First-principles data

SnGeSSe, atomically thin sheet | GGA-PBE (remark: doubtful) | EA: 3.76 eV
SnSSe, sheet | HSEsol (remark: doubtful) | EA: 5.63 eV
ordered Hf0.5Zr0.5Se2, atomically thin sheet, uniaxially strained in-plane by +1.2%, normal to a shortest lattice vector | GGA-PBEsol | EA: 5.15 eV
elemental phosphorus (P), atomically thin sheet | r²SCAN | EA: 4.20 eV
PtSSe, sheet | GGA-PBE (remark: doubtful) | EA: 4.84 eV
indium sesquitelluride (In2Te3), atomically thin sheet | HSE06+D3(BJ) | EA: 3.98 eV
AgBP2S6, atomically thin sheet, under an in-plane biaxial strain of +1.5% | GGA-PBE | EA: 4.60 eV
InS, sheet, -1.5% biaxial strain in its plane | PBE0@PBE | EA: 3.65 eV